Simulation summary

monoclinic In2Bi2SrBa3S10 in Cm, no. 8 was studied in r2SCAN, where its average distance from Ba to its 8 nearest neighbors equals 3.298 angstrom and its average distance from Sr to its 8 nearest neighbors equals 3.199 angstrom.